With PW6B95-D3(BJ)//ωB97X-D3(BJ), we obtain for the pre-reactive complex in the gas-phase insertion reaction of Nb(CH₃)₃Cl₂ with SiF₂ to give Nb(SiF₂CH₃)(CH₃)₂Cl₂ (singlet) (remark: not checked against measurements) an enthalpy at 298 K relative to the separated reactants of -23.6 kJ/mol.
With r2SCAN-D4//ωB97X-D3(BJ), we obtain for the pre-reactive complex of the abstraction RuH₂(PF₃)₄ + Cl → RuH(PF₃)₄ + HCl in the gas phase (doublet) (remark: not checked against measurements) an enthalpy at 298 K relative to the separated reactants of -68.9 kJ/mol.
With r2SCAN-D4//ωB97X-D3(BJ), we obtain for the product complex of the gas-phase protolysis Al(CH3CH(CH3)O)(CH3)2 + CH3CH2OH → Al(CH3CH2O)(CH3)2 + CH3CH(CH3)OH (singlet) (remark: not checked against measurements) an enthalpy at 298 K relative to the separated reactants of -91.2 kJ/mol.
With PW6B95-D3(BJ)//ωB97X-D3(BJ), we obtain for the reactant complex of the gas-phase protolysis ScCp3 + CH3OH → Sc(CH3O)Cp2 + CpH (singlet) (remark: not checked against measurements) an enthalpy at 298 K relative to the separated reactants of -49.8 kJ/mol.
Calculations on the precursor complex in the gas-phase ligand metathesis of GaHF₂ with BH₃ giving GaH₂F and BH₂F (singlet) with PBE0-D3(BJ)//ωB97X-D3(BJ) (remark: not checked against measurements) yield an enthalpy at 298 K relative to the separated reactants of -117.4 kJ/mol.
With ωB97M-V//ωB97X-D3(BJ), we obtain for the product complex (PC) for the ligand exchange PtH₃F₃(g) + AlH₃(g) → PtH₄F₂(g) + AlH₂F(g) (triplet) (remark: not checked against measurements; a species has a lower, rearranged form; strong spin-orbit coupling is left out) an enthalpy at 298 K relative to the separated reactants of -667.4 kJ/mol.
With r2SCAN-D4//ωB97X-D3(BJ), we obtain for the precursor complex in the gas-phase ligand metathesis of NbH₂F₃ with BH₃ giving NbH₃F₂ and BH₂F (singlet) (remark: not checked against measurements) an enthalpy at 298 K relative to the separated reactants of -195.1 kJ/mol.
With PBE0-D3(BJ)//ωB97X-D3(BJ), we obtain for the entrance-channel complex of gas-phase protonolysis, Zr(N(CH₃)₂)4 + HCOOH → Zr(N(CH₃)₂)3(HCOO) + HN(CH₃)₂ (singlet) (remark: not checked against measurements) an enthalpy at 298 K relative to the separated reactants of -49.5 kJ/mol.
Calculations on the product complex of the gas-phase protolysis CuCl + HBr → CuBr + HCl (singlet) with r2SCAN-D4//ωB97X-D3(BJ) (remark: not checked against measurements) yield an enthalpy at 298 K relative to the separated reactants of -116.8 kJ/mol.
Calculations on the product complex (PC) for the ligand exchange HfHF₃(g) + SiH₄(g) → HfH₂F₂(g) + SiH₃F(g) (singlet) with PBE0-D3(BJ)//ωB97X-D3(BJ) (remark: not checked against measurements) yield an enthalpy at 298 K relative to the separated reactants of 73.7 kJ/mol.
With PBE0-D3(BJ)//ωB97X-D3(BJ), we obtain for the reactant complex of the gas-phase ligand exchange Pt(CH3)Cl(CO)2 + Al(CH3)3 → Pt(CH3)2(CO)2 + Al(CH3)2Cl (singlet) (remark: not checked against measurements) an enthalpy at 298 K relative to the separated reactants of -51.7 kJ/mol.
Calculations on the product complex (PC) for the ligand exchange GaHF₂(g) + AlH₃(g) → GaH₂F(g) + AlH₂F(g) (singlet) with r2SCAN-D4//ωB97X-D3(BJ) (remark: not checked against measurements) yield an enthalpy at 298 K relative to the separated reactants of -292.8 kJ/mol.
Calculations on the post-reactive complex in the gas-phase reaction of Pt(CH₂CHCH₂)₂ with HI to give Pt(CH₂CHCH₂)I and CH₃CHCH₂ (singlet) with r2SCAN-D4//ωB97X-D3(BJ) (remark: not checked against measurements) yield an enthalpy at 298 K relative to the separated reactants of -149.7 kJ/mol.
Calculations on the reactant complex of the gas-phase protolysis Hf(N(CH3)2)3Cp + HCOOH → Hf(N(CH3)2)2(HCOO)Cp + HN(CH3)2 (singlet) with PW6B95-D3(BJ)//ωB97X-D3(BJ) (remark: not checked against measurements) yield an enthalpy at 298 K relative to the separated reactants of -50.5 kJ/mol.
With PW6B95-D3(BJ)//ωB97X-D3(BJ), we obtain for the reactant complex of the gas-phase abstraction by CH₃ from Nb(N(CH₃)₂)5, giving Nb(CH₃NCH₂)(N(CH₃)₂)4 and CH₄ (doublet) (remark: not checked against measurements) an enthalpy at 298 K relative to the separated reactants of -10.5 kJ/mol.
Calculations on the reactant-complex minimum on the gas-phase potential energy surface for Si(OCH₃)₃(CH₂CH₂CH₃) + Si(OH)(OSiH₃)₃ → Si(OH)(OCH₃)₂(CH₂CH₂CH₃) + Si(OCH₃)(OSiH₃)₃ (singlet; second reactant: a molecular model of a lone silanol; surface modeled: silica) with ωB97M-V//ωB97X-D3(BJ) (remark: not checked against measurements) yield an enthalpy at 298 K relative to the separated reactants of -54.7 kJ/mol.
Calculations on the reactant complex of the gas-phase oxidative addition Ru(chd)(CO)2 + PH3 → RuH(PH2)(chd)(CO)2 (singlet; chd: 1,3-cyclohexadiene) with ωB97M-V//ωB97X-D3(BJ) (remark: not checked against measurements) yield an enthalpy at 298 K relative to the separated reactants of -148.8 kJ/mol.
With ωB97M-V//ωB97X-D3(BJ) (ωB97X-V for some structures), we obtain for the product complex of the gas-phase ligand exchange Ru(acac)2(CO)2 + BH3 → RuH(acac)(CO)2 + BH2OC(CH3)(CHC(CH3)(O)) (singlet; acac: acetylacetonate) (remark: not checked against measurements) an enthalpy at 298 K relative to the separated reactants of -177.5 kJ/mol.
Calculations on the reactant complex of the gas-phase oxidative addition Ru(tmm)(CO)2 + Cl2 → Ru(tmm)Cl2(CO)2 (singlet; tmm: trimethylenemethane) with PW6B95-D3(BJ)//ωB97X-D3(BJ) (remark: not checked against measurements) yield an enthalpy at 298 K relative to the separated reactants of -65.9 kJ/mol.
With ωB97M-V//ωB97X-D3(BJ), we obtain for an intermediate minimum on the potential energy surface for the gas-phase ligand exchange ScBr₃ + Al(C₂H₅)₃ → Sc(C₂H₅)Br₂ + Al(C₂H₅)₂Br (singlet, with both the old and the new bonds) (remark: not checked against measurements) an enthalpy at 298 K relative to the separated reactants of -149.9 kJ/mol.
With r2SCAN-D4//ωB97X-D3(BJ), we obtain for the precursor complex in the gas-phase ligand metathesis of SnCl₂ with SiH₂Cl₂ giving SnHCl and SiHCl₃ (singlet) (remark: not checked against measurements) an enthalpy at 298 K relative to the separated reactants of -25.9 kJ/mol.
With PBE0-D3(BJ)//ωB97X-D3(BJ), we obtain for the reactant complex of the gas-phase oxidative addition Ir(acac)(cod) + N2H4 → Ir(acac)(NH2)2(cod) (singlet; acac: acetylacetonate, cod: 1,5-cyclooctadiene) (remark: not checked against measurements) an enthalpy at 298 K relative to the separated reactants of -17.3 kJ/mol.
Calculations on the Al(C₂H₅)F₂···HF precursor complex on the gas-phase protolysis pathway to AlF₃ + C₂H₆ (singlet) with PW6B95-D3(BJ)//ωB97X-D3(BJ) (remark: not checked against measurements) yield an enthalpy at 298 K relative to the separated reactants of -52.4 kJ/mol.
Calculations on the WO(NH₂)Cl₃···NH₃ precursor complex on the gas-phase protolysis pathway to WO(NH₂)₂Cl₂ + HCl (singlet) with PW6B95-D3(BJ)//ωB97X-D3(BJ) (remark: not checked against measurements) yield an enthalpy at 298 K relative to the separated reactants of -95.8 kJ/mol.
With r2SCAN-D4//ωB97X-D3(BJ), we obtain for the reactant complex of the protolysis reaction AlH(CH₃)₂ + HN(CH₃)₂ → AlH(N(CH₃)₂)(CH₃) + CH₄ in the gas phase (singlet) (remark: not checked against measurements) an enthalpy at 298 K relative to the separated reactants of -124.1 kJ/mol.
With ωB97M-V//ωB97X-D3(BJ), we obtain for the product complex (PC) for the ligand exchange MoOCl₄(g) + Ga(CH₃)₃(g) → MoO(CH₃)Cl₃(g) + Ga(CH₃)₂Cl(g) (singlet) (remark: not checked against measurements) an enthalpy at 298 K relative to the separated reactants of -138.3 kJ/mol.